Within ωB97M-V/SMD//B3LYP-D4, the second intermediate in the aqueous cleavage of the Si-O bond of Si(OH)2(O⁻)-OSiH3 (a cluster model of SiO2 in an alkali) by HF with H3O⁺ (3 further explicit waters, etchant at 1 mol/L, its parts already together, associative path; at this point: adduct) is found to have a Si-O WBO (bond to leaving group) of 0.39, a q_IAO(central Si) of 1.93 e, an IAO-derived partial atomic charge on the O being displaced of -0.87 e and a Si-F Wiberg bond order (new bond) of 0.52.
Within ωB97M-V/SMD//B3LYP-D4, the first transition state in the aqueous cleavage of the Si-O bond of Si(OH)3-OSi(OH)3 (a cluster model of SiO2) by acid hydrolysis with H3O⁺ (4 further explicit waters, etchant at 1 mol/L, associative path; at this point: Si-O forms) is found to have a Si-O WBO (bond to leaving group) of 0.70, a q_IAO(central Si) of 1.92 e, an IAO-derived partial atomic charge on the O being displaced of -1.01 e and a Si-O WBO (bond being formed) of 0.21.
Within ωB97M-V/SMD//B3LYP-D4, the first transition state in the aqueous cleavage of the Si-O bond of Si(CH=CH2)(OH)2-OSiH3 (a cluster model of a low-k film or a silane's monolayer) by OH⁻ (3 further explicit waters, etchant at 1 mol/L, associative path; at this point: Si-O forms) is found to have a Si-O WBO (bond to leaving group) of 0.63, a q_IAO(central Si) of 1.76 e, an IAO-derived partial atomic charge on the O being displaced of -1.03 e and a Si-O WBO (bond being formed) of 0.22.
the fourth intermediate in the aqueous cleavage of the Si-O bond of Si(OH)3-OSn(OH)3 (a cluster model of a silicate of Sn) by H3PO4 (3 further explicit waters, etchant at 1 mol/L, associative path; at this point: adduct) was studied in ωB97M-V/SMD//B3LYP-D4, where its Si-O WBO (bond to leaving group) equals 0.38, its q_IAO(central Si) equals 1.88 e and its IAO-derived partial atomic charge on the O being displaced equals -0.83 e.
the fourth transition state in the aqueous cleavage of the Si-O bond of Si(OH)2F-OSiH3 (a cluster model of SiO2) by water (helped by NH4⁺) (3 further explicit waters, etchant at 1 mol/L, associative path; at this point: Si-O breaks) was studied in ωB97M-V/SMD//B3LYP-D4, where its Si-O WBO (bond to leaving group) equals 0.23, its q_IAO(central Si) equals 1.94 e and its IAO-derived partial atomic charge on the O being displaced equals -0.86 e.
the first transition state in the aqueous cleavage of the Si-O bond of Si(OH)3-OAl(OH)3⁻ (a cluster model of a silicate of Al) by HF2⁻ (3 further explicit waters, etchant at 1 mol/L, associative path; at this point: Si-F forms) was studied in ωB97M-V/SMD//B3LYP-D4 (remark: continuum solvation is poor at so high a charge), where its Si-O WBO (bond to leaving group) equals 0.76, its q_IAO(central Si) equals 1.89 e, its IAO-derived partial atomic charge on the O being displaced equals -1.08 e and its Si-F WBO (bond being formed) equals 0.27.
Within ωB97M-V/SMD//B3LYP-D4, the third transition state in the aqueous cleavage of the Si-O bond of Si(OH)2F-OSiH3 (a cluster model of SiO2) by water (helped by H2PO4⁻) (3 further explicit waters, etchant at 1 mol/L, associative path; at this point: Si-O breaks and H transfer) is found to have a Si-O WBO (bond to leaving group) of 0.20, a q_IAO(central Si) of 1.95 e and an IAO-derived partial atomic charge on the O being displaced of -0.89 e.
the intermediate in the aqueous cleavage of the Si-O bond of Si(OH)3-OSiH3 (a cluster model of SiO2) by water (2 further explicit waters, in pure water, associative path; at this point: adduct) was studied in ωB97M-V/SMD//B3LYP-D4, where its Si-O WBO (bond to leaving group) equals 0.62, its q_IAO(central Si) equals 1.89 e and its IAO-derived partial atomic charge on the O being displaced equals -1.04 e.
Within ωB97M-V/SMD//B3LYP-D4, the second intermediate in the aqueous cleavage of the Si-O bond of SiF3-OSi(OH)2F (a cluster model of SiO2) by F⁻ (3 further explicit waters, etchant at 1 mol/L, associative path; at this point: adduct) is found to have a Si-O WBO (bond to leaving group) of 0.56, a q_IAO(central Si) of 1.98 e and an IAO-derived partial atomic charge on the O being displaced of -1.04 e.
Within ωB97M-V/SMD//B3LYP-D4, the second transition state of Si-O bond rupture in the wet etching of SiO₂ by aqueous HF₂⁻ (cluster model Si(OH)₃-OSiH₃) (2 further explicit waters, etchant at 1 mol/L, associative path; at this point: H transfer) is found to have a Si-O WBO (bond to leaving group) of 0.39, a q_IAO(central Si) of 1.91 e and an IAO-derived partial atomic charge on the O being displaced of -0.92 e.
the second saddle point along the reaction path for Si–O bond rupture by HF in water-solvated Si(OH)₂F-OSiH₃ (cluster model for SiO₂) (no further explicit waters, etchant at 1 mol/L, associative path; at this point: H transfer) was studied in ωB97M-V/SMD//B3LYP-D4, where its Si-O WBO (bond to leaving group) equals 0.44, its q_IAO(central Si) equals 2.01 e and its IAO-derived partial atomic charge on the O being displaced equals -0.95 e.
the first transition state in the aqueous cleavage of the Si-O bond of Si(OSiH3)2Cl-OSiH3 (a cluster model of SiO2) by acid hydrolysis with H3O⁺ (3 further explicit waters, etchant at 1 mol/L, associative path; at this point: Si-O forms) was studied in ωB97M-V/SMD//B3LYP-D4, where its Si-O WBO (bond to leaving group) equals 0.71, its q_IAO(central Si) equals 1.76 e, its IAO-derived partial atomic charge on the O being displaced equals -0.99 e and its Si-O WBO (bond being formed) equals 0.20.
the third intermediate in the aqueous cleavage of the Si-O bond of Si(NH2)2(OH)-OSiH3 (a cluster model of silicon oxynitride) by HF (3 further explicit waters, etchant at 1 mol/L, associative path; at this point: adduct) was studied in ωB97M-V/SMD//B3LYP-D4, where its Si-O WBO (bond to leaving group) equals 0.67, its q_IAO(central Si) equals 1.85 e and its IAO-derived partial atomic charge on the O being displaced equals -1.03 e.
the second transition state in the aqueous cleavage of the Si-O bond of Si(OSiH3)2F-OSiH3 (a cluster model of SiO2) by H2F3⁻ (3 further explicit waters, etchant at 1 mol/L, associative path; at this point: Si-O breaks and 2 H transfers) was studied in ωB97M-V/SMD//B3LYP-D4, where its Si-O WBO (bond to leaving group) equals 0.20, its q_IAO(central Si) equals 2.01 e and its IAO-derived partial atomic charge on the O being displaced equals -0.88 e.
Within ωB97M-V/SMD//B3LYP-D4, the first transition state in the aqueous cleavage of the Si-O bond of Si(OH)2-O in the ring Si(OH)2O(Si(OH)2O)3 (a cluster model of SiO2) by F⁻ (3 further explicit waters, etchant at 1 mol/L, associative path; at this point: Si-F forms) is found to have a Si-O WBO (bond to leaving group) of 0.69, a q_IAO(central Si) of 1.92 e, an IAO-derived partial atomic charge on the O being displaced of -1.02 e and a Si-F WBO (bond being formed) of 0.24.
the second transition state in the aqueous cleavage of the Si-O bond of SiF3-OGe(OH)3 (a cluster model of SiGe's oxide) by H3PO4 (3 further explicit waters, etchant at 1 mol/L, associative path; at this point: Si-O forms) was studied in ωB97M-V/SMD//B3LYP-D4, where its Si-O WBO (bond to leaving group) equals 0.69, its q_IAO(central Si) equals 2.00 e, its IAO-derived partial atomic charge on the O being displaced equals -0.97 e and its Si-O WBO (bond being formed) equals 0.05.
Within ωB97M-V/SMD//B3LYP-D4, the intermediate in the aqueous cleavage of the Si-O bond of Si(OPO(OH)2)(OSiH3)2-OSiH3 (a cluster model of SiO2) by OH⁻ (3 further explicit waters, etchant at 1 mol/L, associative path; at this point: adduct) is found to have a Si-O WBO (bond to leaving group) of 0.68, a q_IAO(central Si) of 1.86 e and an IAO-derived partial atomic charge on the O being displaced of -1.01 e.
the second transition state in the aqueous cleavage of the Si-O bond of Si(OH)3-OAl(OH)3⁻ (a cluster model of a silicate of Al) by acid hydrolysis with H3O⁺ (3 further explicit waters, etchant at 1 mol/L, associative path; at this point: 2 H transfers) was studied in ωB97M-V/SMD//B3LYP-D4, where its Si-O WBO (bond to leaving group) equals 0.36, its q_IAO(central Si) equals 1.88 e and its IAO-derived partial atomic charge on the O being displaced equals -0.87 e.
the first transition state in the aqueous cleavage of the Si-O bond of Si(CH3)3-OSi(OH)3 (a cluster model of a silylated oxide or low-k film) by OH⁻ with N(CH3)4⁺ (3 further explicit waters, etchant at 1 mol/L, its parts already together, associative path; at this point: Si-O forms) was studied in ωB97M-V/SMD//B3LYP-D4, where its Si-O WBO (bond to leaving group) equals 0.58, its q_IAO(central Si) equals 1.53 e, its IAO-derived partial atomic charge on the O being displaced equals -1.02 e and its Si-O WBO (bond being formed) equals 0.16.
the fourth transition state in the aqueous cleavage of the Si-O bond of SiF3-OSi(OH)2F (a cluster model of SiO2) by OH⁻ (3 further explicit waters, etchant at 1 mol/L, associative path; at this point: Si-O breaks and 3 H transfers) was studied in ωB97M-V/SMD//B3LYP-D4, where its Si-O WBO (bond to leaving group) equals 0.43, its q_IAO(central Si) equals 1.92 e and its IAO-derived partial atomic charge on the O being displaced equals -1.00 e.
Within ωB97M-V/SMD//B3LYP-D4, the first intermediate in the aqueous cleavage of the Si-O bond of Si(CH3)(OH)2-OSiH3 (a cluster model of a low-k organosilicate) by HF with HCl (3 further explicit waters, etchant at 1 mol/L, its parts already together, associative path; at this point: adduct) is found to have a Si-O WBO (bond to leaving group) of 0.70, a q_IAO(central Si) of 1.83 e, an IAO-derived partial atomic charge on the O being displaced of -1.02 e and a Si-F Wiberg bond order (new bond) of 0.50.
Within ωB97M-V/SMD//B3LYP-D4, the second intermediate in the aqueous cleavage of the Si-O bond of Si(NH2)2(OH)-OSiH3 (a cluster model of silicon oxynitride) by H3PO4 (3 further explicit waters, etchant at 1 mol/L, associative path; at this point: adduct) is found to have a Si-O WBO (bond to leaving group) of 0.70, a q_IAO(central Si) of 1.86 e and an IAO-derived partial atomic charge on the O being displaced of -1.02 e.
Within ωB97M-V/SMD//B3LYP-D4, the first intermediate in the aqueous cleavage of the Si-O bond of SiF3-OAs(OH)2 (a cluster model of arsenic-doped oxide) by F⁻ (3 further explicit waters, etchant at 1 mol/L, associative path; at this point: adduct) is found to have a Si-O WBO (bond to leaving group) of 0.73, a q_IAO(central Si) of 2.02 e and an IAO-derived partial atomic charge on the O being displaced of -0.98 e.
the second transition state in the aqueous cleavage of the Si-O bond of Si(OH)3-OSiF3 (a cluster model of SiO2) by water (3 further explicit waters, in pure water, associative path; at this point: H transfer) was studied in ωB97M-V/SMD//B3LYP-D4, where its Si-O WBO (bond to leaving group) equals 0.49, its q_IAO(central Si) equals 1.89 e and its IAO-derived partial atomic charge on the O being displaced equals -1.04 e.
the third transition state in the aqueous cleavage of the Si-O bond of Si(CH(CH3)2)(OH)2-OSiH3 (a cluster model of a low-k film or a silane's monolayer) by HF with H3O⁺ (3 further explicit waters, etchant at 1 mol/L, its parts already together, associative path; at this point: H transfer) was studied in ωB97M-V/SMD//B3LYP-D4, where its Si-O WBO (bond to leaving group) equals 0.31, its q_IAO(central Si) equals 1.83 e and its IAO-derived partial atomic charge on the O being displaced equals -0.83 e.
the first transition state in the aqueous cleavage of the Si-O bond of Si(CH3)(OH)2-OSiH3 (a cluster model of a low-k organosilicate) by HF with HCl (3 further explicit waters, etchant at 1 mol/L, its parts already together, associative path; at this point: Si-F forms and 2 H transfers) was studied in ωB97M-V/SMD//B3LYP-D4, where its Si-O WBO (bond to leaving group) equals 0.74, its q_IAO(central Si) equals 1.81 e, its IAO-derived partial atomic charge on the O being displaced equals -1.01 e and its Si-F WBO (bond being formed) equals 0.21.
the transition state in the aqueous cleavage of the Si-O bond of Si(CH3)3-OSi(OH)3 (a cluster model of a silylated oxide or low-k film) by NH2OH (by its O) (3 further explicit waters, etchant at 1 mol/L, direct path with no adduct; at this point: Si-O forms and Si-O breaks) was studied in ωB97M-V/SMD//B3LYP-D4, where its Si-O WBO (bond to leaving group) equals 0.11, its q_IAO(central Si) equals 1.52 e, its IAO-derived partial atomic charge on the O being displaced equals -1.10 e and its Si-O WBO (bond being formed) equals 0.54.
the third transition state in the aqueous cleavage of the Si-O bond of SiF3-OGe(OH)3 (a cluster model of SiGe's oxide) by HF (3 further explicit waters, etchant at 1 mol/L, associative path; at this point: H transfer) was studied in ωB97M-V/SMD//B3LYP-D4, where its Si-O WBO (bond to leaving group) equals 0.45, its q_IAO(central Si) equals 2.00 e and its IAO-derived partial atomic charge on the O being displaced equals -0.86 e.
the second intermediate in the aqueous cleavage of the Si-O bond of SiF3-OPO(OH)2 (a cluster model of phosphosilicate glass) by acid hydrolysis with H3O⁺ (3 further explicit waters, etchant at 1 mol/L, associative path; at this point: adduct) was studied in ωB97M-V/SMD//B3LYP-D4, where its Si-O WBO (bond to leaving group) equals 0.47, its q_IAO(central Si) equals 2.04 e and its IAO-derived partial atomic charge on the O being displaced equals -0.96 e.
the intermediate in the aqueous cleavage of the Si-O bond of Si(OSiH3)2(OH)-OSiH3 (a cluster model of SiO2) by F⁻ (3 further explicit waters, etchant at 1 mol/L, associative path; at this point: adduct) was studied in ωB97M-V/SMD//B3LYP-D4, where its Si-O WBO (bond to leaving group) equals 0.53, its q_IAO(central Si) equals 1.89 e, its IAO-derived partial atomic charge on the O being displaced equals -1.01 e and its Si-F Wiberg bond order (new bond) equals 0.46.
Within ωB97M-V/SMD//B3LYP-D4, the first intermediate in the aqueous cleavage of the Si-O bond of Si((CH2)3NH2)(OH)2-OSiH3 (a cluster model of a low-k film or a silane's monolayer) by HF with H3O⁺ (3 further explicit waters, etchant at 1 mol/L, its parts already together, associative path; at this point: adduct) is found to have a Si-O WBO (bond to leaving group) of 0.50, a q_IAO(central Si) of 1.80 e, an IAO-derived partial atomic charge on the O being displaced of -1.01 e and a Si-F Wiberg bond order (new bond) of 0.45.
Within ωB97M-V/SMD//B3LYP-D4, the first transition state in the aqueous cleavage of the Si-O bond of Si(OSiH3)2(CH3)-OSiH3 (a cluster model of a low-k organosilicate) by acid hydrolysis with H3O⁺ (3 further explicit waters, etchant at 1 mol/L, associative path; at this point: Si-O forms and H transfer) is found to have a Si-O WBO (bond to leaving group) of 0.46, a q_IAO(central Si) of 1.77 e, an IAO-derived partial atomic charge on the O being displaced of -0.89 e and a Si-O WBO (bond being formed) of 0.31.